Computed values

amorphous HfO₂ capacitor with TiN(001) electrodes and 5.2 excess O atoms per nm², model's 6 N atoms bonded to five Ti and one Hf in the electrode in a stack by PBEsol on r²SCAN geometries (remark: atoms' shifts narrowly missed their lab check; one small model of the interface; the stack has a lower, rebuilt form) → average initial-state N 1s chemical shift from the mean binding energy in the electrode interior -0.56 eV, minimum initial-state ΔEB(N 1s) relative to the mean EB inside the electrode -0.67 eV, maximum initial-state N 1s binding energy minus the mean value inside the electrode -0.47 eV